Simulation summary

compound & space group & theory & result & observed \\
\hline
wilkmanite (Ni3Se4) & C2/m & r²SCAN+rVV10 & density 6.99 g/cm³; energy above competing phases 33 meV/atom; cohesive energy 3.99 eV/atom; states at Fermi level 0.42 per eV per atom & density 6.96 g/cm³ (wilkmanite, X-ray density) \\
Ag2BeSiS4 & Pc & r²SCAN+rVV10 & density 4.17 g/cm³; energy above competing phases 7 meV/atom; cohesive energy 4.07 eV/atom & - \\
MgAl$_2$SiN$_4$ & I-42m & r²SCAN & density 3.21 g/cm³; energy above competing phases 43 meV/atom; cohesive energy 5.55 eV/atom & - \\
Zr4BN3 & C2/m & r²SCAN & density 6.84 g/cm³; energy above competing phases 43 meV/atom; cohesive energy 7.06 eV/atom; states at Fermi level 0.26 per eV per atom & - \\
Li$_2$Si & R-3m & r²SCAN+rVV10 & density 1.39 g/cm³; energy above competing phases 39 meV/atom; cohesive energy 2.92 eV/atom; states at Fermi level 0.17 per eV per atom & Li2Si (C2/m): density 1.364 g/cm³ \\
ScZr5N4 & C2/m & GGA-PBEsol & density 6.54 g/cm³; energy above competing phases 56 meV/atom; states at Fermi level 0.58 per eV per atom & - \\
L12 TaRh3 & Pm-3m & r²SCAN & density 14.10 g/cm³; energy above competing phases -104 meV/atom; cohesive energy 6.69 eV/atom; states at Fermi level 0.47 per eV per atom & - \\
Zn7FeTa8O28 & P1 & r²SCAN & density 7.28 g/cm³; energy above competing phases 9 meV/atom; cohesive energy 6.16 eV/atom & - \\